With r2SCAN+D3(BJ)-ATM, we obtain for Ag3Ga2InS6 in C2/m, #12 (remark: doubtful: it includes the strain energy of another functional's geometry) an AgGaS2–AgInS2 mixing energy (R-3m endmembers as reference) of 7.821 meV per atom.